Simulation summary

Hf3Zr5Au8In4 (space group Amm2, no. 38) | DFT-r2SCAN | average nearest-neighbor distance around Zr (CN = 14) 3.188 angstrom